First-principles data

[optB86b-vdW] bilayer of ZrSSe (S-Zr-Se from the bottom) in AbC CbA stacking, stacking sequence read from the bottom up, capital letters denote anions (remark: not checked against measurements; sensitive to the choice of valence shells): stacking energy with respect to AbC AcB = 61.85 meV per unit cell, interlayer distance between facing atomic planes = 3.520 Å
[r2SCAN+rVV10] antiparallel bilayer in AbC CbA stacking made of MgCl2 lying on PtSe2, sites labeled bottom to top, uppercase for anions and lowercase for cations, strained to the same lattice parameter (remark: not checked against measurements): stacking energy with respect to AbC AcB = 53.02 meV per unit cell, interlayer distance between facing atomic planes = 3.817 Å, electrostatic potential of the top vacuum region relative to the bottom one = 78.1 mV
[optB86b-vdW] ZrSSe stacked AbC BaC on a SnS2 layer, its Se side down and S side up (Se-Zr-S), sites labeled bottom to top, uppercase for anions and lowercase for cations, strained to the same lattice parameter (remark: not checked against measurements; sensitive to the choice of valence shells): stacking energy with respect to AbC AcB = -10.19 meV per unit cell, interlayer distance between facing atomic planes = 2.978 Å
[optB86b-vdW] PtSSe (Se-Pt-S from the bottom) on SnS2 bilayer midway between AbC AcB and AbC BaC stacking, sites labeled bottom to top, uppercase for anions and lowercase for cations, strained to the same lattice parameter (remark: not checked against measurements; sensitive to the choice of valence shells): stacking energy with respect to AbC AcB = 22.39 meV per unit cell, interlayer distance between facing atomic planes = 3.127 Å